Simulation summary

Formula & System & Theory & Remark & ¹⁷O NMR quadrupolar coupling parameter C_Q [MHz] & Quadrupolar asymmetry parameter η$_Q$ \\
\hline
InGaZnO$_4$ (amorphous, low density, 5.53 g/cm³) & O atom (of a hydroxyl; neighbours Zn at 1.99 Å (which has 4 O), Zn at 2.05 Å (4 O), In at 2.50 Å (4 O); H at 0.974 Å; 0.97 Å from the defect) at interstitial H (charge -1; as a hydroxyl; nearest metals Zn at 2.5 Å, Zn at 2.5 Å, In at 2.6 Å, Ga at 2.7 Å and Ga at 2.9 Å) & HSE06 on r2SCAN geometries & such values missed their lab check; a learned potential made the glass; metals trap two of the electrons, and in HSE06 such forms are almost never as stable as charge +1 & -5.38 & 0.32 \\